Simulation summary

DFT-r2SCAN gives the (010) Tb₂Co₃Ge₅ surface [Ibam] an E_vac − EF of 4.07 eV.

DFT-r2SCAN predicts that the (11-1) surface of PdPtSi2 [P21/m] has an E_vac − EF of 4.85 eV.

DFT-r2SCAN gives the (011) NbW₃Mo₂ surface [Imma] an E_vac − EF of 3.69 eV.

DFT-r2SCAN gives the (001) surface of Y2Ag3 [I4/mmm] an E_vac − EF of 3.95 eV.

DFT-r2SCAN gives the (100) face-centered cubic samarium surface an E_vac − EF of 2.65 eV. In the lab, Sm (rhombohedral, R-3m) shows a work function of 2.7 eV.

DFT-r2SCAN gives the (130) surface of W3CoB3 [Cmcm] (no spin) an E_vac − EF of 4.88 eV.

DFT-r2SCAN gives the (110) Heusler Co₂FeSi surface an E_vac − EF of 4.87 eV.

r2SCAN+rVV10 gives the (310) Au₃InBi₂ surface [Cmcm] an E_vac − EF of 4.22 eV.